[HSE06] CsNaHg2F6 (space group Pmc21): calculated lowest direct bandgap = 3.07 eV